{"formula": "Ta₂BC", "sg": "No. 63", "xc": "DFT-r2SCAN", "theoretical band gap Eg [eV]": 0.00}
{"formula": "SrCaMn2Bi2H2", "sg": "P4mm", "xc": "DFT-HSE06", "theoretical band gap Eg [eV]": 0.60}
{"formula": "lithium trifluoroberyllate (LiBeF₃)", "sg": "No. 15", "xc": "DFT-HSE06", "theoretical band gap Eg [eV]": 10.65}
{"formula": "WMoTe₄", "sg": "No. 187", "xc": "DFT-HSE06", "theoretical band gap Eg [eV]": 1.33}